Q: What does r2SCAN give for the Co dopant in an asymmetrical Σ9 [11̄0] (111)/(1̄1̄5) tilt grain boundary of FCC Cu (substitutional at a Cu site 3.2 Å from the GB plane, one solute per 1.00 nm²) (remark: this method missed its lab check)?
A: The E_seg relative to a substitutional site in bulk Cu (negative if bound) is 0.01 eV.